With Stillinger-Weber (force field), we obtain for Zn<sub>2</sub>SeTe [P3m1] (at 2 GPa) a volume of 25 Å³ per atom.